La-Mo co-doped m-HfO2 (P21/c), 6.25 cat% La and 3.12 cat% Mo, zero stress, one Hf29La2MoO64 special quasirandom structure (SQS)
functional: r²SCAN
remark: not checked against measurements
shortest pseudocubic lattice parameter: 5.154 angstrom
bpc (apc ≤ bpc ≤ cpc): 5.208 angstrom
longest pseudocubic lattice parameter: 5.342 angstrom

Sc-doped m-Hf0.5Zr0.5O2 (space group P21/c), 6.25 cat.% Sc, with 1.56% compensating and 1.56% uncompensated vacancies on the O sites, zero stress, one Hf15Zr15Sc2O62 special quasirandom structure (SQS)
functional: r2SCAN+rVV10
remark: not checked against measurements
shortest pseudocubic lattice parameter: 5.116 angstrom
bpc (apc ≤ bpc ≤ cpc): 5.193 angstrom
longest pseudocubic lattice parameter: 5.277 angstrom